Simulation summary

| Formula | Symmetry | System | lab value | Theory | Remark | Result |
|---|---|---|---|---|---|---|
| Mg2AsPO7 | Cm | neutral O-site vacancy (site 2 of 5), 55-atom cell, from the pure elements | - | rMS-RPBEl | doubtful: it includes the strain energy of another functional's geometry | E_f 2.08 eV |
| Ba3SiO5 | I4/mcm | Pt-for-Si substitution, 1 in 4 | - | WC | - | total spin moment ms of the cell 2 μ_B; max. atomic spin moment ms 0.753 μ_B |
| ZnIrMg | Imma | Au-for-Ir substitution, 12.5% Au | - | HSE12 | - | density of states N(E) averaged over approximately EF ± 0.4 eV 0.289 states/eV per atom |
| Al2Ga2P3As | Pm | neutral As-site vacancy, 32-atom cell, from the pure elements | - | PBEsol | - | E_f 3.34 eV |
| LaSe2(100) surface | Immm | 4.3 Å film | - | TASK | - | ionization potential 5.13 eV |
| Ir3Ca5O12 | P-62m | Cd-for-Ca substitution (6-fold site), 1 in 10 | - | PET-OMAD-S (machine-learned potential) | - | energy of substitution 4.44 eV |
| Al5NbTi4 | Cm | Si-for-Al substitution (next to 6 Al, 2 Nb and 4 Ti), 1 in 15 | - | HSE06 | - | density of states N(E) averaged over approximately EF ± 0.4 eV 0.481 states/eV per atom |
| GaAl5Ti8 | Immm | - | - | r²SCAN | - | average distance from Ga to its 12 nearest neighbors 2.775 Å |
| SrNiGe2 | R-3m | - | - | r²SCAN | - | unit cell dimension a 4.030 Å; cell length c 17.24 Å; theoretical density 5.989 g/cc; avg. NN distance rNN 2.621 Å; minimum nearest-neighbour distance 2.443 Å |
| Ru3TaSi2 | P4/mmm | neutral Ta on the Ru site (14-fold site), 24-atom cell | - | r²SCAN | - | density of states N(E) averaged over approximately EF ± 0.4 eV 0.536 states/eV per atom |
| Ti3MoC3N | R3m | (11-20) surface, 7.6 Å film | - | r²SCAN | - | surface energy 3.25 J/m² |
| ZrSe2 | R-3m | - | ZrSe2 (phase not stated): band gap = 1.2 eV (single crystal, 298 K, indirect, E perpendicular to c, optical transmission) | N12-SX | - | calculated bandgap energy 0.98 eV |